Calculated properties

orthorhombic Al5Pt3Tb2 [#36]
functional: r2SCAN
remark: 4f levels left out
calculated band gap: 0.00 eV

orthorhombic SiTe [#36]
functional: HSE06
calculated band gap: 0.98 eV
observed: SiTe (amorphous): optical gap = 1.24 eV (mobility edge to mobility edge transition, pump-probe reflectivity)